First-principles data

Ca2ScAg4Ge3 in P-4m2, tetragonal; HSE06; frequency of the lowest Γ-point optical mode (negative values denote imaginary frequencies) 51.90 cm⁻¹
C2H6Cl5TaTe in Cmc21, orthorhombic, pressurized to 4 GPa; MACE-MPA-0+D3(BJ) (machine-learned potential); frequency of the lowest Γ-point optical mode (negative values denote imaginary frequencies) 12.34 cm⁻¹
Y3Lu3Al2N in Fmm2; PET-MAD-S 1.6 (machine-learned potential); frequency of the lowest Γ-point optical mode (negative values denote imaginary frequencies) 32.84 cm⁻¹
La2Rh4CuBi3 in P-4m2; MACE-MPA-0 (machine-learned potential) (remark: doubtful: it relaxed to a cell whose proportions differ from the given one's by over 8%); frequency of the lowest Γ-point optical mode (negative values denote imaginary frequencies) 31.86 cm⁻¹
Mn2HfTeO8 in Cmmm, orthorhombic; PBEsol; frequency of the lowest Γ-point optical mode (negative values denote imaginary frequencies) 55.93 cm⁻¹
NaDySSe in R3m, rhombohedral; SevenNet-0 (machine-learned potential); frequency of the lowest Γ-point optical mode (negative values denote imaginary frequencies) 95.71 cm⁻¹
FePt2Pd6 in C2/m, monoclinic; EAM (force field); frequency of the lowest Γ-point optical mode (negative values denote imaginary frequencies) 75.10 cm⁻¹
Hf6CoSe2 in P-62m; rVV10; frequency of the lowest Γ-point optical mode (negative values denote imaginary frequencies) 77.47 cm⁻¹
Au6PbBi in Pmm2; PBEsol; frequency of the lowest Γ-point optical mode (negative values denote imaginary frequencies) 25.17 cm⁻¹
CuGeF6 in R-3, rhombohedral; PET-OMat-S (machine-learned potential); frequency of the lowest Γ-point optical mode (negative values denote imaginary frequencies) -120.0 cm⁻¹
Sr2AgBi in P4/mmm, started as P4/mmm (form 1); PBEsol; frequency of the lowest Γ-point optical mode (negative values denote imaginary frequencies) 60.85 cm⁻¹
LiVPtZn in F-43m, cubic; N12; frequency of the lowest Γ-point optical mode (negative values denote imaginary frequencies) 194.9 cm⁻¹